PBE0-D3(BJ)/SMD//B3LYP-D4 run on the aqueous cleavage of the Si-Ge bond of SiH2-Ge on an edge of a ten-atom cage cut from silicon and capped with H, as on a (100) face, with Si elsewhere (a cluster model of SiGe) by HF, 3 further explicit waters, etchant at 1 mol/L, an alternative to the lowest path found, associative path (remark: this method missed its lab check; ωB97M-V's barriers for Ge and SiGe are far above those from measured etch rates) finished: Gibbs free energy barrier at 25 °C (largest rise from the reactants or any preceding minimum) = 102.4 kJ/mol
r2SCAN run on vacant O site near the interface of amorphous Al2O3 on bixbyite-phase In2O3(001), interface 2, 4.8 Å deep in bixbyite In2O3, In coordination 4 (remark: one site in one model; not converged with the cell's size; the same calculation in HSE06 missed its lab check) finished: disproportionation energy U_eff for 2 D^q → D^(q+1) + D^(q−1), q = +1 = 0.16 eV
DD-r2SCAN run on ZnTe [F-43m], vacancy of Te, net spin 0 μB at charge +2 and 1 μB at charge +1 (remark: one charge is never the lowest (negative U); one vibration describes it poorly; such barriers missed their lab check, and real ones can be far lower) finished: E_b (Marcus), electron capture, q = +2 = 0.00 eV, ΔE_b for h⁺ capture (Marcus), initial charge state +1 = 0.21 eV
ωB97X-D3(BJ) run on the gas-phase oxidative addition Ru(Me-amd)2(CO) + HI → RuH(Me-amd)2I(CO), Me-amd: N,N'-dimethylacetamidinate (remark: the path may end in a higher isomer of the product) finished: ΔS_rxn at 298 K and 1 bar = -171.8 J/(mol K), ZPE contribution to the enthalpy of reaction = 16.9 kJ/mol